According to HSEsol, a film with its surfaces parallel to the (110) planes of Ge$_2$N$_2$O (approx. thickness 9 Å, P instead of the outermost N) has a calculated band-gap energy of 1.2 eV. According to PBEsol, an iron atom occupying a titanium lattice site in rhombohedral barium titanate (substituted fraction x = 1/7) has a net spin magnetisation per cell of 4 μB and a largest single-site spin moment (m$_{max}$) of 2.908 μB. According to rSCAN, a hafnium atom occupying a scandium lattice site in ScSn$_2$ (I4$_1$/amd, no. 141) (dopant: Hf, 25%) has a density of states within about 0.4 eV of the Fermi energy of 0.411 states/eV per atom. According to SevenNet-0+D3(BJ) (machine-learned potential), a (11-20)-oriented AgCuGa$_2$O$_4$ surface (P-6m2, no. 187) (4.5 Å slab) has a surface formation energy of 1.2 J/m2.